CoAsS (P213) | r2SCAN + spin-orbit coupling | spin splitting of the valence band 46 meV | SOC-induced conduction-band spin splitting 7 meV
Ba2YInTe5 (Cmc21) | r2SCAN + spin-orbit coupling | spin splitting of the valence band 0.00 meV | linear spin-splitting coefficient for holes 0.20 eV Å | SOC-induced conduction-band spin splitting 11 meV | spin-splitting strength α in the conduction band 0.58 eV Å
RbBeInF6 (P21/m) | r2SCAN + spin-orbit coupling | spin splitting of the valence band 0.00 meV | linear spin-splitting coefficient for holes 0.00 eV Å | SOC-induced conduction-band spin splitting 0.00 meV | spin-splitting strength α in the conduction band 0.00 eV Å
lanthanum bismuth sulfide (LaBi3S6) (#11) | r2SCAN + spin-orbit coupling | spin splitting of the valence band 0.00 meV | linear spin-splitting coefficient for holes 0.00 eV Å | SOC-induced conduction-band spin splitting 0.00 meV | spin-splitting strength α in the conduction band 0.00 eV Å
potassium aluminum tungsten oxide (KAlWO5) (#15) | r2SCAN + spin-orbit coupling | spin splitting of the valence band 0.00 meV | linear spin-splitting coefficient for holes 0.00 eV Å | SOC-induced conduction-band spin splitting 0.00 meV | spin-splitting strength α in the conduction band 0.00 eV Å
clausthalite (lead selenide) | r2SCAN + spin-orbit coupling | spin splitting of the valence band 0.00 meV | linear spin-splitting coefficient for holes 0.00 eV Å | SOC-induced conduction-band spin splitting 0.00 meV | spin-splitting strength α in the conduction band 0.00 eV Å
ThV2O7·2H2O (#2) | r2SCAN + spin-orbit coupling | spin splitting of the valence band 0.00 meV | linear spin-splitting coefficient for holes 0.00 eV Å | SOC-induced conduction-band spin splitting 0.00 meV | spin-splitting strength α in the conduction band 0.00 eV Å
ordered Zr0.5Ti0.5O2 (#109) | r2SCAN + spin-orbit coupling | spin splitting of the valence band 0.00 meV | SOC-induced conduction-band spin splitting 0.00 meV | spin-splitting strength α in the conduction band 0.08 eV Å
RbTl2Al3F12 (R-3m) | r2SCAN + spin-orbit coupling | spin splitting of the valence band 0.00 meV | linear spin-splitting coefficient for holes 0.00 eV Å | SOC-induced conduction-band spin splitting 0.00 meV | spin-splitting strength α in the conduction band 0.00 eV Å
C11H12N4S2 (#2) | r2SCAN + spin-orbit coupling | spin splitting of the valence band 0.00 meV | linear spin-splitting coefficient for holes 0.00 eV Å | SOC-induced conduction-band spin splitting 0.00 meV | spin-splitting strength α in the conduction band 0.00 eV Å
K6H3ClF2 (#12) | r2SCAN + spin-orbit coupling | spin splitting of the valence band 0.00 meV | linear spin-splitting coefficient for holes 0.00 eV Å | SOC-induced conduction-band spin splitting 0.00 meV | spin-splitting strength α in the conduction band 0.00 eV Å
CsAuCl4 (C2/c) | r2SCAN + spin-orbit coupling | spin splitting of the valence band 0.00 meV | linear spin-splitting coefficient for holes 0.00 eV Å | SOC-induced conduction-band spin splitting 0.00 meV | spin-splitting strength α in the conduction band 0.00 eV Å
gallium titanium fluoride (Ga2TiF6) (#164) | r2SCAN + spin-orbit coupling | spin splitting of the valence band 0.00 meV | linear spin-splitting coefficient for holes 0.00 eV Å | SOC-induced conduction-band spin splitting 0.00 meV | spin-splitting strength α in the conduction band 0.00 eV Å
C14H8N6O4Pb (#18) | r2SCAN + spin-orbit coupling | spin splitting of the valence band 0.00 meV | SOC-induced conduction-band spin splitting 13 meV | spin-splitting strength α in the conduction band 0.19 eV Å
YCu3Co4O12 (Im-3) | r2SCAN + spin-orbit coupling | spin splitting of the valence band 0.00 meV | linear spin-splitting coefficient for holes 0.00 eV Å | conduction-band split-off energy 0.038 eV | SOC-induced conduction-band spin splitting 0.00 meV | spin-splitting strength α in the conduction band 0.00 eV Å
sodium lanthanum indium fluoride (Na2LaInF8) (#47) | r2SCAN + spin-orbit coupling | spin splitting of the valence band 0.00 meV | linear spin-splitting coefficient for holes 0.00 eV Å | SOC-induced conduction-band spin splitting 0.00 meV | spin-splitting strength α in the conduction band 0.00 eV Å
Na3YSc2Se6 (C2/m) | r2SCAN + spin-orbit coupling | spin splitting of the valence band 0.00 meV | linear spin-splitting coefficient for holes 0.00 eV Å | SOC-induced conduction-band spin splitting 0.00 meV | spin-splitting strength α in the conduction band 0.00 eV Å
Ge3TeSe2 (P3m1) | r2SCAN + spin-orbit coupling | spin splitting of the valence band 180 meV | SOC-induced conduction-band spin splitting 35 meV | spin-splitting strength α in the conduction band 0.79 eV Å
CaV2O6·4H2O (P-1) | r2SCAN + spin-orbit coupling | spin splitting of the valence band 0.00 meV | linear spin-splitting coefficient for holes 0.00 eV Å | SOC-induced conduction-band spin splitting 0.00 meV | spin-splitting strength α in the conduction band 0.00 eV Å
RbSbCl6 (C2/c) | r2SCAN + spin-orbit coupling | spin splitting of the valence band 0.00 meV | linear spin-splitting coefficient for holes 0.00 eV Å | SOC-induced conduction-band spin splitting 0.00 meV | spin-splitting strength α in the conduction band 0.00 eV Å
TeS (#19) | r2SCAN + spin-orbit coupling | spin splitting of the valence band 22 meV | linear spin-splitting coefficient for holes 0.32 eV Å | SOC-induced conduction-band spin splitting 26 meV
Cu2ZnO4 (I41/a) | r2SCAN + spin-orbit coupling | spin splitting of the valence band 0.00 meV | linear spin-splitting coefficient for holes 0.00 eV Å | SOC-induced conduction-band spin splitting 0.00 meV | spin-splitting strength α in the conduction band 0.00 eV Å
strontium calcium zinc fluoride (SrCa2ZnF8) (#10) | r2SCAN + spin-orbit coupling | spin splitting of the valence band 0.00 meV | linear spin-splitting coefficient for holes 0.00 eV Å | SOC-induced conduction-band spin splitting 0.00 meV | spin-splitting strength α in the conduction band 0.00 eV Å
rubidium lithium cadmium bromide (Rb2LiCdBr5) (#36) | r2SCAN + spin-orbit coupling | spin splitting of the valence band 0.00 meV | SOC-induced conduction-band spin splitting 0.00 meV